DFT results

HSE06+D3 predicts that C2H6Hg2O6Te2 (space group #15) (at 6 GPa) has an electron effective mass m* of 0.66 m_0. SevenNet-l3i5+D3(BJ) (machine-learned potential) predicts that orthorhombic CaZrO3 (space group Pnma) (+1.6% biaxial strain in the (010) plane) has a strain energy of 6.835 meV/atom and an average in-plane stress (σxx + σyy)/2 (tensile > 0) of 5.164 GPa.